Crystal, Symmetry, System, Theory, Result
Cs2AuBr, "P4/mmm, No. 123", -, SevenNet-l3i5 (machine-learned potential), minimum optical phonon frequency ω_min at the Γ point (imaginary modes negative) 27.60 cm-1
Ga5N2PAs2, "Cm, No. 8", -, r2SCAN, minimum optical phonon frequency ω_min at the Γ point (imaginary modes negative) 73.63 cm-1
Al4As3Sb, "Pmm2, No. 25", -, PET-OMAD-S (machine-learned potential), minimum optical phonon frequency ω_min at the Γ point (imaginary modes negative) 66.10 cm-1; average lattice thermal conductivity at 300 K 34.57 W m⁻¹ K⁻¹; directionally averaged lattice thermal conductivity at 300 K without isotope scattering 34.91 W m⁻¹ K⁻¹
Sn3Si5, "P-43m, No. 215", -, r2SCAN, minimum optical phonon frequency ω_min at the Γ point (imaginary modes negative) 74.87 cm-1
Al2ZrO5, "Cmcm, No. 63", biaxially strained by +0.5% in the (001) plane, r2SCAN, minimum optical phonon frequency ω_min at the Γ point (imaginary modes negative) -36.54 cm-1; ⟨ε∞⟩ 3.443; n∞ (orientational average) 1.856
SrCa3S4, "P4/mmm, No. 123", -, PBEsol, minimum optical phonon frequency ω_min at the Γ point (imaginary modes negative) 73.16 cm-1; ⟨ε∞⟩ 5.114; n∞ (orientational average) 2.261; birefringence Δn (ne − no) 0.002
RbAgH3, I4/mmm, on the lattice of KAgH3, HSE06, minimum optical phonon frequency ω_min at the Γ point (imaginary modes negative) 66.89 cm-1
BaSrTa2O6, "P4/mmm, No. 123", -, vdW-DF2, minimum optical phonon frequency ω_min at the Γ point (imaginary modes negative) 77.28 cm-1
Ag2ZnPbTe4, "I-42m, No. 121", P = 3 GPa, PBEsol, minimum optical phonon frequency ω_min at the Γ point (imaginary modes negative) 20.99 cm-1
SrLa2Hg3, P4/mmm, -, HSEsol, minimum optical phonon frequency ω_min at the Γ point (imaginary modes negative) 42.35 cm-1
Ni2CuPb, "I4/mmm, No. 139", -, LDA, minimum optical phonon frequency ω_min at the Γ point (imaginary modes negative) 122.0 cm-1
Mg4HgSe2Te3, Imm2, -, HSE06, minimum optical phonon frequency ω_min at the Γ point (imaginary modes negative) 25.60 cm-1